First-principles data

With DFT-r2SCAN, we obtain for Nb2Si [P63/mmc] a calculated density of 7.297 g/cc, an average nearest-neighbor distance of 2.656 Å, a unit cell dimension a of 4.572 Å, a unit-cell parameter c of 5.377 Å and a first-shell ⟨d⟩ at the Nb site of 2.880 Å.

With MVS, we obtain for MnAl4 [Im-3m] (on the lattice of MnGa4) a N(E) within ~0.4 eV of EF of 0.317 states/eV per atom and a highest spin magnetic moment among all atomic sites of 1.746 μB.

With rMS-RPBEl, we obtain for KNaTeBr2Cl4 [C2] a ΔEf of -1.11 eV per atom.

With DFT-PBEsol, we obtain for Co4CuAgAl4 [Pm] a calculated density of 6.827 g/cc, an average nearest-neighbor distance of 2.472 Å, a unit cell dimension a of 4.638 Å, a b lattice parameter of 2.697 Å, a unit-cell parameter c of 10.12 Å and an angle between the a and c axes of the conventional cell of 98.02 deg.

Calculations on MgCu2Te2 [R-3m] with TASK yield an electron band mass of 0.35 mₑ.

With GFN1-xTB (tight binding), we obtain for MoSSe [Pnma] (remark: doubtful: it relaxed to a cell whose proportions differ from the given one's by over 8%) an average volume per atom of 18.3 Å³ per atom.

With DFT-r2SCAN, we obtain for NiAgGaAl [F-43m] a ΔEf of -0.12 eV per atom.

With MACE-MPA-0 (machine-learned potential), we obtain for RbCu3OSe [P3m1] a lowest zone-centre optic mode frequency (negative when imaginary) of 55.34 cm^-1.

With DFT-HSE06, we obtain for InAl6Sb3As4 [C2/m] (at 2 gigapascals) an average volume per atom of 20.5 Å³ per atom.

Calculations on Y4ZnGe3 [P4/mmm] with HISS yield a theoretical energy band gap of 0.00 eV.

Calculations on K2LiF3 [C2/c] with DFT-HSE06 (remark: doubtful) yield a hole conductivity effective mass (directional harmonic mean) of 2.547 mₑ.

With DFT-r2SCAN, we obtain for Ca3AsBrCl2 [P4/mmm] (lattice fixed to that of Ca3SbBrCl2) an average nearest-neighbor distance of 2.973 Å and an average distance from the As site to its 6 nearest neighbors of 3.001 Å.

Calculations on Y2LuAlO [P4/mmm] (at 15 gigapascals) with DFT-r2SCAN yield a unit cell dimension a of 4.531 Å, a unit-cell parameter c of 4.388 Å, a calculated density of 7.296 g/cc, an average nearest-neighbor distance of 2.414 Å, a shortest Lu nearest-neighbour distance of 2.194 Å and a longest Lu bond length in the first coordination shell of 2.194 Å.

Calculations on WSe3 [Pm-3m] ((001) biaxial strain, ε = +1.6%) with DFT-PBEsol yield an average volume per atom of 30.0 Å³ per atom.

Calculations on AgCuBi2S2Te2 [C2] with DFT-HSE06 yield a theoretical min. direct gap of 0.953 eV and a hole conductivity effective mass (directional harmonic mean) of 0.560 mₑ.

Calculations on MgZn5O6 [P-3m1] (under uniaxial strain of -0.5% in the [0001] direction) with DFT-PBEsol (remark: without LO-TO splitting) yield a highest phonon wavenumber at q = 0 (without LO–TO splitting) of 592 cm^-1.

With WC, we obtain for FeMn2Pt [P4/mmm] (remark: doubtful) a magnetic moment per atom of 0.43 μB per atom.

With HISS, we obtain for MoRh [P4/mmm] an average volume per atom of 14.1 Å³ per atom.

Calculations on RbBa2TaO5 [Immm] ((010) biaxial strain, ε = +0.8%) with r²SCAN+D3(BJ) yield a lowest zone-centre optic mode frequency (negative when imaginary) of 55.74 cm^-1, an orientationally averaged electronic relative permittivity εr,∞ of 3.864 and a direction-averaged n(0) of 1.966.

With HLE17, we obtain for PbBe3TeSSe2 [Cm] (remark: doubtful) a hole conductivity effective mass (directional harmonic mean) of 0.797 mₑ.

Calculations on Ca2Rh3Zn [R-3m] with HSEsol yield a theoretical energy band gap of 0.00 eV.

Calculations on Cs2TlVSe4 [I-42m] (-1.5% uniaxial strain along [110]) with r²SCANh yield a theoretical min. direct gap of 2.521 eV, an energy difference ΔE with respect to the unstrained lattice of 0.063 meV/atom and a uniaxial stress (tension positive) of -0.036 GPa.

With DFT-PBEsol, we obtain for HfTeCl2 [R3m] (remark: without LO-TO splitting) a highest phonon wavenumber at q = 0 (without LO–TO splitting) of 341 cm^-1.

Calculations on TeS2 [C2] (at 2 GPa) with r²SCAN+rVV10 yield a theoretical energy band gap of 1.09 eV.

With PET-OMAD-S (machine-learned potential), we obtain for MgZn2S2Te [Imm2] (-0.8% uniaxial strain along [100]) an energy difference ΔE with respect to the unstrained lattice of 0.339 meV/atom and a uniaxial stress (tension positive) of -0.590 GPa.

With DFT-PBEsol, we obtain for BaPdO3 [P6_322] a bulk elastic modulus of 92 GPa.

With DFT-PBEsol, we obtain for Zn3CdIn2P2N8 [P1] a bulk elastic modulus of 169 GPa.

Calculations on Cd3Zn2Te5 [I-4m2] with DFT-PBEsol (remark: doubtful) yield an orientationally averaged electronic relative permittivity εr,∞ of 9.110 and a direction-averaged n(0) of 3.018.

With TPSSh, we obtain for hexagonal Na3P [P63/mmc] a theoretical min. direct gap of 1.019 eV.

With DFT-r2SCAN, we obtain for anti-CdI2-type Ti2O (+4.5% shear, axes [11-20] and [1-100]) an average nearest-neighbor distance of 2.104 Å, a shortest O nearest-neighbour distance of 2.104 Å and a longest O bond length in the first coordination shell of 2.180 Å.

Calculations on MoNiAl2 [Fm-3m] ((001) biaxial strain, ε = +1%) with HSE03 yield a N(E) within ~0.2 eV of EF of 0.710 states/eV per atom, an average Fermi velocity of 4.844 10⁵ m/s and a mean in-plane stress σ∥ (positive = tensile) of 2.473 GPa.

Calculations on InBr2I [P6_3/mmc] with DFT-HSE06 yield a theoretical min. direct gap of 2.352 eV and a hole conductivity effective mass (directional harmonic mean) of 1.374 mₑ.